Crystal	Symmetry	System	Theory	Remark	Result	measured
AgTaP2	R-3m, rhombohedral	pressurized to 5 GPa	GGA-PBE	-	electronic density of states near the Fermi level (within about 0.2 eV) 0.342 states/eV per atom; Fermi-surface average of v_F 3.959 10⁵ m/s	-
PtIr3Ge4	Pm, monoclinic	-	GGA-PBE	-	electronic density of states near the Fermi level (within about 0.2 eV) 0.369 states/eV per atom	-
NiSc	Pm-3m	on the lattice of NiTi	DFT-LDA	-	electronic density of states near the Fermi level (within about 0.2 eV) 0.568 states/eV per atom; Fermi-surface average of v_F 6.571 10⁵ m/s; largest local magnetic moment (spin contribution) 0.000 μB	-
VPtSe4	C2/m	-0.8% biaxial strain in the (100) plane	RPBE	-	electronic density of states near the Fermi level (within about 0.2 eV) 0.408 states/eV per atom; spin polarisation of the electronic states near the Fermi level 61.23 %; largest local magnetic moment (spin contribution) 1.386 μB	-
SbAuPdSn	P3m1, trigonal	-	r²SCAN	-	electronic density of states near the Fermi level (within about 0.2 eV) 0.381 states/eV per atom; Fermi-surface average of v_F 8.940 10⁵ m/s	-
Ta2ZrC3	Immm, orthorhombic	using the Ta2TiC3 cell parameters	GGA-PBEsol	-	electronic density of states near the Fermi level (within about 0.2 eV) 0.269 states/eV per atom	-
InGaS2	P4/mmm, tetragonal	-	r²SCAN	-	electronic density of states near the Fermi level (within about 0.2 eV) 0.343 states/eV per atom	-
AgCuSn2	Pnnm	-	RPBE	-	electronic density of states near the Fermi level (within about 0.2 eV) 0.359 states/eV per atom	-
fluorite PrO2	-	pressurized to 8 GPa	DFT-LDA	-	electronic density of states near the Fermi level (within about 0.2 eV) 2.627 states/eV per atom; Fermi-surface average of v_F 0.431 10⁵ m/s; spin polarisation of the electronic states near the Fermi level 100 %; largest local magnetic moment (spin contribution) 1.113 μB	PrO2 (Fm-3m) at ambient pressure: ordered moment 0.6 μB (for Pr, low temperature, approximate value)
Pd2AgBi	Fm-3m	-	GGA-PBEsol	-	electronic density of states near the Fermi level (within about 0.2 eV) 0.374 states/eV per atom; Fermi-surface average of v_F 7.565 10⁵ m/s; Voigt–Reuss–Hill shear modulus 24.75 GPa; aggregate Young's modulus Y (VRH) 69.91 GPa; C11 142.7 GPa; C12 128.2 GPa	-
Zn6PAs3	R-3m, rhombohedral	-	GGA-PBE	doubtful	electronic density of states near the Fermi level (within about 0.2 eV) 0.204 states/eV per atom	-
Ti2CSi	Pmm2	+0.8% biaxial strain in the (001) plane	GGA-PBEsol	-	electronic density of states near the Fermi level (within about 0.2 eV) 0.580 states/eV per atom; Fermi-surface average of v_F 2.321 10⁵ m/s; energy relative to the unstrained structure 1.158 meV atom⁻¹; direction-averaged in-plane stress σ_ip (positive for tension) 2.453 GPa	-
TaNbRu2	P4/mmm	-	DFT-LDA	-	electronic density of states near the Fermi level (within about 0.2 eV) 0.889 states/eV per atom; Fermi-surface average of v_F 3.968 10⁵ m/s	-
WReSe2Te2	P3m1	-	r2SCAN+rVV10	-	electronic density of states near the Fermi level (within about 0.2 eV) 0.502 states/eV per atom	-
L12 Ni3Ge	Pm-3m	-	DFT-LDA	doubtful	electronic density of states near the Fermi level (within about 0.2 eV) 0.463 states/eV per atom	-
W3Mo2	Fmmm, orthorhombic	-	SCAN	-	electronic density of states near the Fermi level (within about 0.2 eV) 0.487 states/eV per atom	-
Be4AgZn	F-43m, cubic	-	PW91	-	electronic density of states near the Fermi level (within about 0.2 eV) 0.149 states/eV per atom	-
CoPt2PdSi4	Pm, monoclinic	-2% equibiaxial strain in (100)	GGA-PBE	-	electronic density of states near the Fermi level (within about 0.2 eV) 0.282 states/eV per atom; energy relative to the unstrained structure 10.53 meV atom⁻¹; direction-averaged in-plane stress σ_ip (positive for tension) -6.024 GPa	-
Mg4MnO5	I4/mmm, tetragonal	+2% equibiaxial strain in (001)	GGA-PBEsol	-	electronic density of states near the Fermi level (within about 0.2 eV) 0.049 states/eV per atom; spin polarisation of the electronic states near the Fermi level 32.13 %; largest local magnetic moment (spin contribution) 4.306 μB; energy relative to the unstrained structure 6.004 meV atom⁻¹; direction-averaged in-plane stress σ_ip (positive for tension) 4.998 GPa	-
WVO4	Cmmm	+2% biaxial strain in the (001) plane, other dimensions held	DFT-LDA	-	electronic density of states near the Fermi level (within about 0.2 eV) 0.556 states/eV per atom; energy relative to the unstrained structure 16.68 meV atom⁻¹; direction-averaged in-plane stress σ_ip (positive for tension) 13.27 GPa	-
ZrCo3B2	P6/mmm	+2% uniaxial strain along [11-20]	GGA-PBE	-	electronic density of states near the Fermi level (within about 0.2 eV) 0.558 states/eV per atom; axial stress under uniaxial loading (tensile positive) 5.567 GPa	-
HfVNb2N4	P2/m, monoclinic	-	DFT-LDA	-	electronic density of states near the Fermi level (within about 0.2 eV) 0.540 states/eV per atom	-
Co3SeSn2Te	R3m, rhombohedral	-3% equibiaxial strain in (10-10)	GGA-PBEsol	-	electronic density of states near the Fermi level (within about 0.2 eV) 0.626 states/eV per atom; spin polarisation of the electronic states near the Fermi level 11.76 %; largest local magnetic moment (spin contribution) 0.241 μB; energy relative to the unstrained structure 20.11 meV atom⁻¹; direction-averaged in-plane stress σ_ip (positive for tension) -6.732 GPa	-
In2GaAs2Sb	P-3m1, trigonal	-0.8% equibiaxial strain in (0001)	r²SCAN	-	electronic density of states near the Fermi level (within about 0.2 eV) 0.425 states/eV per atom; energy relative to the unstrained structure 1.029 meV atom⁻¹; direction-averaged in-plane stress σ_ip (positive for tension) -0.905 GPa	-